DFT results

Crystal, System, Functional, Remark, "Vertical optical emission energy, defect to valence band, charge +1 before capture [eV]", Vertical hole photoionization energy of the defect in charge state +2 [eV]
baddeleyite-type HfO₂, "Fe interstitial (Feᵢ), total magnetic moment 4 μB for q = +2 and 3 μB for q = +1", DD-r2SCAN, the host also self-traps holes; such values missed their lab check, 3.11, 5.04